{"compound": "O vacancy near the amorphous Al2O3/amorphous In3GaZn2O8 interface", "system": "site in the amorphous In3GaZn2O8 film, 5.2 Å off interface 2, bonds to 2 indium and 2 zinc", "method": "TASK", "remark": "one site in one model; shallow levels aren't counted; a lower structure may be missing", "q(EF = E_VBM), a-In3GaZn2O8 [e]": 2, "stable charge state with the Fermi level at the conduction band minimum of a-In3GaZn2O8 [e]": 0.00}
{"compound": "oxygen vacancy with 2 incorporated hydrogen atoms near the interface of amorphous HfO2 on amorphous In3GaZn2O8", "system": "in the amorphous In3GaZn2O8, 0.5 Å away from interface 2", "method": "HISS", "remark": "one site in one model; shallow levels aren't counted; the passivant doesn't stay bonded at the defect; the defect moves or rebonds away from this site; its depth differs with its charge", "q(EF = E_VBM), a-In3GaZn2O8 [e]": 4, "stable charge state with the Fermi level at the conduction band minimum of a-In3GaZn2O8 [e]": 2}